compound & symmetry & system & method & n_BSE(589 nm) & expt. \\
\hline
rhombohedral Ga₄AlBN₆ & R3 & uniaxially strained by -1% along [0001] & HSE06+BSE & 2.301 & - \\
trigonal yttrium oxyselenide & P3̄m1 & - & HSE06+BSE & 2.362 & - \\
theta-aluminium oxide & - & pressure: 1.5 GPa & HSE06+BSE & 1.790 & Al2O3 (phase not stated) at ambient pressure: refractive index 1.8 (at 589 nm) \\
trigonal GeSi₄C₅ & P3m1 & constrained to the SnSi₄C₅ lattice & HSE06+BSE & 2.740 & - \\
rhombohedral Na₂TaBiO₆ & R3 & biaxial ε∥ = +0.8%, (0001) plane & HSE06+BSE & 2.508 & - \\
orthorhombic ScGaAl₂N₄ & Cmmm & biaxial ε∥ = -1%, (100) plane & HSE06+BSE & 2.577 & - \\
trigonal Be₅CdTe₆ & P31m & - & G0W0+BSE & 3.026 & - \\
tetragonal Ba₂F₂ClBr & P4mm & - & HSE06+BSE & 1.884 & - \\
γ-tellurium(IV) oxide & P2₁2₁2₁ & - & HSE06+BSE & 2.414 & TeO2 (phase not stated): refractive index 2.26 (single crystal, at 630 nm, anomalous Bragg diffraction geometry) \\
ilmenite-type ZnSnO3 & R-3 & - & G0W0+BSE & 2.037 & - \\
AlN & P42/mnm & - & HSE06+BSE & 2.176 & AlN (wurtzite, P63mc): refractive index 2.1 (at 555 nm, 300 K) \\
trigonal Mg₂SrO₃ & P3̄m1 & - & HSE06+BSE & 1.960 & - \\